A Bi dopant on a S site in zinc blende ZnS (space group F-43m) was studied in r2SCAN (remark: the spin is unsure), where its μ_Bi in the PAW sphere at defect charge state q = 0 equals 0.42 μB.